At the HSE06 + spin-orbit coupling level, electrons in the conduction band of Ba$_3$YIrO$_6$ [R-3c] shows a thermoelectric power at room temperature and a carrier density of 1e+18 cm⁻³ of -620 μV K⁻¹, a thermoelectric power at room temperature and a carrier density of 1e+19 cm⁻³ of -422 μV K⁻¹, a thermoelectric power at room temperature and a carrier density of 1e+20 cm⁻³ of -228 μV K⁻¹ and a thermoelectric power at room temperature and a carrier density of 1e+21 cm⁻³ of -87 μV K⁻¹.

According to HSE06 + spin-orbit coupling, holes in LiBaBS3 [P21/c] has a thermoelectric power at 900 K and a carrier density of 1e+18 cm⁻³ of 682 μV K⁻¹, a thermoelectric power at 900 K and a carrier density of 1e+19 cm⁻³ of 484 μV K⁻¹, a thermoelectric power at 900 K and a carrier density of 1e+20 cm⁻³ of 288 μV K⁻¹ and a thermoelectric power at 900 K and a carrier density of 1e+21 cm⁻³ of 107 μV K⁻¹.